Simulation summary

| compound | space group | system | functional | remark | result |
|---|---|---|---|---|---|
| cubic platinum | #225 | self-supporting film (orientation (110), thickness 3.05 nm), 22 atomic layers, 300 K, current along [1-10] | r²SCAN on rescaled PBEsol geometries | not checked against measurements | ballistic-limit G/W 72.1 G₀/nm; specific ballistic conductance Gb/A 1.82 ×10¹⁵ S/m²; ballistic conductance per area normalized to the bulk value 0.896; σ/σ_bulk (same constant τ) 0.767 |
| amorphous indium-gallium oxide (1:1 In:Ga) | - | O atom (bonded to 2 In and 1 Ga; 3.79 Å from the defect) at interstitial H (charge -1; as a hydroxyl; nearest metals In at 2.7 Å, In at 2.7 Å, Ga at 2.9 Å, In at 3.0 Å and In at 3.0 Å) | r²SCAN | such values missed their lab check; a learned potential made the glass; metals trap two of the electrons, and in HSE06 such forms are almost never as stable as charge +1 | nuclear quadrupole coupling constant C_Q of ¹⁷O 4.01 MHz; asymmetry parameter of the nuclear quadrupole interaction 0.72 |
| clean Cu(111) | - | ordered monolayer of the thiol C11H22S (R-SH → RS* + ½ H2, R = undec-10-enyl), 5.21 molecules per nm², 2 per cell | optB88-vdW on rev-vdW-DF2 geometries | this kind of calculation missed its lab check; without the metal adatoms that real thiolates bind; such changes were mostly too negative; noisy by about 0.05 eV | Φ_coated − Φ_uncoated -1.08 eV |
| the reaction CH3C(O)2CHC(CH3)O* → acac* + O* on Ir(111) | - | acac: acetylacetonate | rev-vdW-DF2 | not checked against measurements | ΔrE for separately adsorbed species -0.17 eV |
| gas-phase reaction CH3N(CH3)CH2CHNCH3 → HN(CH3)2 + CH2CHNCH2 | - | - | CCSD(T)//PBE0-D3(BJ) | not checked against measurements | enthalpy of reaction at 298 K 80.1 kJ/mol |
| hydroxylated MgO(111) with 13.1 bridging OH per nm² | - | reaction O-H* + O-Mg(C5H5)* → (O)2Mg* + CpH (later ligand exchange; following O-H* + MgCp2 → O-Mg(C5H5)* + CpH; the grafted Mg is bonded to one O and two OH of the surface), 0.91 nm² cell | r²SCAN+rVV10 | this method missed its lab check on barriers; no saddle was found | activation barrier 2.71 eV |
| F/Rh(111) adlayer system with atomic F | - | 1.01 nm² cell | RPBE//rev-vdW-DF2 | - | adlayer formation energy per adsorbate at 1.0/nm², with gas-phase F2 as the reference state -2.24 eV; adlayer formation energy per adsorbate at 4.0/nm², with gas-phase F2 as the reference state -2.24 eV; adlayer formation energy per adsorbate at 6.0/nm², with gas-phase F2 as the reference state -2.20 eV; adlayer formation energy per adsorbate at 7.9/nm², with gas-phase F2 as the reference state -2.16 eV; adlayer formation energy per adsorbate at 9.9/nm², with gas-phase F2 as the reference state -2.04 eV; adlayer formation energy per adsorbate at 11.9/nm², with gas-phase F2 as the reference state -1.95 eV |
| ZrO2, tetragonal, S.G. P42/nmc, cation sites 6.25% Al and 6.25% Ta | - | clamped to the polar phase's (001) plane at 0% biaxial strain, in its own lowest orientation, one quasi-random Zr28Al2Ta2O64 cell | LDA | the same calculation in r2SCAN+rVV10 missed its lab check; the tetragonal cell is distorted, and is tetragonal only on average | average clamped static dielectric constant 37.3; static κ normal to the film at fixed strain, in-plane fourfold axis 45.7; smallest principal static relative permittivity, strain-clamped 19.5; intermediate principal clamped static permittivity ε^S 44.8; highest principal component of the static clamped-strain permittivity 47.6 |
| clean In2O3(111) surface of the bixbyite phase | - | reaction InCl3(DME)* + 3 H* (on O) → In vacancy holding 3 H + InCl3(DME)(g) (DME = 1,2-dimethoxyethane) at a top In atom (originally bonded to 5 O), 1.78 nm² cell | rev-vdW-DF2//r²SCAN+rVV10 | not checked against measurements; a state may be metastable; the last uptake includes an O atom's return to its site | energy required for desorption of the etch product 2.53 eV |
| clean Mo(110) | - | inhibitor layer of hexafluoroacetylacetone (enol) (bound by Hhfac → C5HO2F6* + ½ H2), 1.54 nm² cell | r²SCAN+rVV10 | this method missed its lab check on layers' densities and losses | saturation uptake per unit area, until sites run out or further molecules gain over 2.0 eV less than the first 2.6 molecules per nm² |
| SiFN(CH3)2* → N(CH3)2* + SiF* on the Si-terminated C49-TiSi2(021) surface (a < c < b) | - | - | RPBE//rev-vdW-DF2 | - | transition-state energy relative to the adsorbed reactant 0.16 eV |
| cubic boron monophosphide | #216 | (111) ISF | r²SCAN | - | dilatation normal to the fault plane 0.052 Å; −eΔφ across the fault, going toward the cation face (φ = electrostatic potential) -0.096 eV |
| AlH2(N(CH3)2)(ads) → AlH(N(CH3)2)(ads) + H(ads) on Al3Sc(111) (Al/Sc-terminated) | - | - | r²SCAN+rVV10//rev-vdW-DF2 | the same calculation in rev-vdW-DF2 missed its lab check | transition-state energy relative to the adsorbed reactant 0.28 eV; TS energy vs. gas-phase reactant -1.91 eV |
| the gas-phase reaction HfCl4(NH2Me) → HfCl4 + MeNH2 | - | - | a collision-limit estimate on CCSD(T)//PBE0-D3(BJ) | not checked against measurements | log10 of an upper bound on the high-pressure rate constant in s⁻¹ at 200 °C 5.7; log10 of an upper bound on the high-pressure rate constant in s⁻¹ at 300 °C 7.8; log10 of an upper bound on the high-pressure rate constant in s⁻¹ at 400 °C 9.2 |
| cubic elemental silicon | #227 | in tension along [211], other stresses relaxed | r²SCAN | - | transverse strain ε_[01-1] under an applied tensile strain of 1% -0.2 %; transverse strain ε_[01-1] under an applied tensile strain of 2.5% -0.6 %; transverse strain ε_[01-1] under an applied tensile strain of 5% -1.1 %; transverse strain ε_[01-1] under an applied tensile strain of 7.5% -1.4 %; transverse strain ε_[01-1] under an applied tensile strain of 10% -1.8 %; transverse strain ε_[01-1] under an applied tensile strain of 12.5% -2.0 % |
| pair of neutral Rb and Cd atoms in vacuum | - | lowest electronic state found, relative to the separate atoms | scalar-relativistic Hartree-Fock | not checked against measurements | potential energy of interaction with the atoms 0.3 Å apart 10587.5 eV; potential energy of interaction with the atoms 0.35 Å apart 7214.5 eV; potential energy of interaction with the atoms 0.4 Å apart 5106.3 eV; potential energy of interaction with the atoms 0.45 Å apart 3593.2 eV; potential energy of interaction with the atoms 0.5 Å apart 2604.5 eV; potential energy of interaction with the atoms 0.6 Å apart 1485.1 eV |